Simulation summary

Task: estimate the r²SCAN + spin-orbit coupling result for Cl3 Nb1 Se1 (No. 13) (remark: The undoped crystal's own electrons and holes change the coefficient by 10 μV/K or more up to 10¹⁹ per cm³ at 900 K, and the second set's often at heavier doping and lower temperature too. Those values hang on the gap, and on giving electrons and holes the same relaxation time. r2SCAN usually makes a gap too narrow. HSE06 gives these bands a gap of 1.81 eV).
Answer: intrinsic S(600 K) along the σ_max axis -330 μV K⁻¹ and intrinsic S(900 K) along the σ_max axis -250 μV K⁻¹

Q: What does HSE06 + spin-orbit coupling give for CuC2NH2Br (No. 2)?
A: The Seebeck coefficient α at 900 K without doping is 339 μV K⁻¹.